| Crystal | Space group | System | Functional | (+1/-1) thermodynamic transition level above the valence band edge [eV] | (+1/-1) thermodynamic transition level below the conduction band edge [eV] |
|---|---|---|---|---|---|
| NH4CsF2 | Pnma | interstitial H | HSE06 | 5.50 | 2.22 |